DFT results

ZrNi₂B₂ (space group I4/mmm, No. 139)
functional: DFT (r2SCAN)
theoretical density: 7.43 g/cm^3
formation energy ΔE_cp relative to the most competing phases: 29 meV atom⁻¹
energy of cohesion: 6.14 eV per atom
DOS at E_F: 0.55 per eV per atom

Nd₄Rh₇Bi₆ (space group Im3̄m, No. 229)
functional: DFT (r2SCAN)
theoretical density: 11.39 g/cm^3
formation energy ΔE_cp relative to the most competing phases: -19 meV atom⁻¹
DOS at E_F: 0.54 per eV per atom

Sr₁₂Co₆Si₁₁O₃₉(CO₃) (space group P1, No. 1)
functional: r2SCAN+U
theoretical density: 3.99 g/cm^3
formation energy ΔE_cp relative to the most competing phases: 18 meV atom⁻¹

ZrRhCu₂ (space group I4/mmm, No. 139)
functional: DFT (r2SCAN)
theoretical density: 9.23 g/cm^3
formation energy ΔE_cp relative to the most competing phases: 3 meV atom⁻¹
energy of cohesion: 5.16 eV per atom
DOS at E_F: 0.33 per eV per atom

lithium scandium bromide (space group C2, No. 5)
functional: r2SCAN+rVV10
theoretical density: 3.74 g/cm^3
formation energy ΔE_cp relative to the most competing phases: 3 meV atom⁻¹
energy of cohesion: 3.62 eV per atom

ZrNi₁₅Sb₄ (space group P4/mmm, No. 123)
functional: DFT (r2SCAN)
theoretical density: 9.58 g/cm^3
formation energy ΔE_cp relative to the most competing phases: 54 meV atom⁻¹
energy of cohesion: 4.41 eV per atom
DOS at E_F: 0.75 per eV per atom

TlBaVO₄ (space group Pnma, No. 62)
functional: r2SCAN+rVV10
theoretical density: 6.35 g/cm^3
formation energy ΔE_cp relative to the most competing phases: -4 meV atom⁻¹
energy of cohesion: 5.62 eV per atom

AgAlSeS (space group I2₁2₁2₁, No. 24)
functional: r2SCAN+rVV10
theoretical density: 4.53 g/cm^3
energy of cohesion: 3.97 eV per atom

Zr2ON2 (space group C2/m)
functional: DFT (r2SCAN)
theoretical density: 6.18 g/cm^3
formation energy ΔE_cp relative to the most competing phases: 59 meV atom⁻¹
energy of cohesion: 7.09 eV per atom

Ca₂Hf₇O₁₆ (space group R3̄, No. 148)
functional: DFT (r2SCAN)
theoretical density: 8.64 g/cm^3
formation energy ΔE_cp relative to the most competing phases: 3 meV atom⁻¹
energy of cohesion: 7.51 eV per atom
measured: density 8.346 g/cm³ (powder)

PtAu (space group R-3m)
functional: DFT (r2SCAN)
theoretical density: 19.96 g/cm^3
formation energy ΔE_cp relative to the most competing phases: 26 meV atom⁻¹
energy of cohesion: 4.50 eV per atom
DOS at E_F: 0.47 per eV per atom

Ca₄AsCl₅ (space group C2/m, No. 12)
functional: DFT (r2SCAN)
theoretical density: 2.43 g/cm^3
formation energy ΔE_cp relative to the most competing phases: 16 meV atom⁻¹
energy of cohesion: 4.20 eV per atom

Sr3Pd3In (space group Cmcm)
functional: DFT (r2SCAN)
theoretical density: 6.25 g/cm^3
formation energy ΔE_cp relative to the most competing phases: 26 meV atom⁻¹
energy of cohesion: 3.52 eV per atom
DOS at E_F: 0.52 per eV per atom

Mg₃ZnSe₄ (space group Pmn2₁, No. 31)
functional: r2SCAN+rVV10
theoretical density: 3.76 g/cm^3
formation energy ΔE_cp relative to the most competing phases: 22 meV atom⁻¹
energy of cohesion: 3.53 eV per atom

CsIr₂O₆ (space group Fd3̄m, No. 227)
functional: DFT-PBEsol
theoretical density: 7.90 g/cm^3
formation energy ΔE_cp relative to the most competing phases: -67 meV atom⁻¹
DOS at E_F: 0.86 per eV per atom

Co₃Ru (space group Pm3̄m, No. 221)
functional: DFT (r2SCAN)
theoretical density: 9.70 g/cm^3
formation energy ΔE_cp relative to the most competing phases: 136 meV atom⁻¹
energy of cohesion: 4.98 eV per atom
DOS at E_F: 0.82 per eV per atom